Computed values

When Tl2PdClBr3 in Amm2 is calculated with r²SCAN+SOC, the hole effective mass (harmonic mean over directions) is 0.541 m0.